Computed values

formula, space group, system, theory, E_vac − EF [eV]
Ca2Pt2In(1 0 0), C2/c, 14.5 Å film, r2SCAN+SOC, 3.3